Crystal; Symmetry; Theory; Result
YNb2O6; C2/m; r2SCAN; "mean Bader charge on yttrium atoms 2.33 e; mean Bader charge on niobium atoms 2.66 e; mean Bader charge on oxygen atoms -1.28 e"
RbTl2PaF8; I-4m2; r2SCAN; "mean Bader charge on rubidium atoms 0.92 e; mean Bader charge on thallium atoms 0.91 e; mean Bader charge on protactinium atoms 3.28 e; mean Bader charge on fluorine atoms -0.75 e"
Pd6B; Fddd; r2SCAN; "mean Bader charge on palladium atoms -0.08 e; mean Bader charge on boron atoms 0.47 e"
Sc4AsTe3; Cmmm; r2SCAN; "mean Bader charge on scandium atoms 1.56 e; mean Bader charge on arsenic atoms -2.02 e; mean Bader charge on tellurium atoms -1.41 e"
SrCuPuO5; C2/c; r²SCAN+U; "mean Bader charge on strontium atoms 1.66 e; mean Bader charge on copper atoms 1.16 e; mean Bader charge on plutonium atoms 2.65 e; mean Bader charge on oxygen atoms -1.09 e"
Cs2Cd2Po2S; C2/m; r²SCAN+rVV10; "mean Bader charge on cesium atoms 0.77 e; mean Bader charge on cadmium atoms 0.60 e; mean Bader charge on polonium atoms -0.78 e; mean Bader charge on sulfur atoms -1.17 e"
Mg8RhBi2; C2/m; r2SCAN; "mean Bader charge on magnesium atoms 1.35 e; mean Bader charge on rhodium atoms -5.91 e; mean Bader charge on bismuth atoms -2.43 e"
ScZr2NiCu2Al3; Amm2; r2SCAN; "mean Bader charge on scandium atoms 1.55 e; mean Bader charge on zirconium atoms 1.44 e; mean Bader charge on nickel atoms -2.96 e; mean Bader charge on copper atoms -2.14 e; mean Bader charge on aluminum atoms 0.94 e"
Ta13W3; Amm2; r2SCAN; "mean Bader charge on tantalum atoms 0.17 e; mean Bader charge on tungsten atoms -0.73 e"
TaIrSe4; Cm; r²SCAN+rVV10; "mean Bader charge on iridium atoms 0.08 e; mean Bader charge on tantalum atoms 1.84 e; mean Bader charge on selenium atoms -0.48 e"
C16H22N8O; C2; r²SCAN+rVV10; "mean Bader charge on carbon atoms 0.38 e; mean Bader charge on hydrogen atoms 0.18 e; mean Bader charge on oxygen atoms -1.31 e; mean Bader charge on nitrogen atoms -1.10 e"
LaMgInBi3; P2_1/m; r²SCAN+rVV10; "mean Bader charge on lanthanum atoms 1.49 e; mean Bader charge on magnesium atoms 1.52 e; mean Bader charge on indium atoms 0.12 e; mean Bader charge on bismuth atoms -1.05 e"